Formula; System; Theory; Remark; Transition level below conduction band (-1/-2) [eV]; Transition level above valence band (-1/-2) [eV]
O at an interstitial site in amorphous Ga-Zn oxide (Ga:Zn = 1:2 at. ratio); site stable as a peroxide at charge 0, O coordinated by Ga (1.94 Å) and Ga (1.94 Å), its partner O by Zn (2.05 Å) and Zn (2.06 Å); r²SCAN; "a learned potential made the glass; not checked against measurements, and a related check on crystals missed; a single hole may be bound too weakly; one site in one model; a lower form exists; includes a lasting rearrangement of the glass"; 1.04; 0.54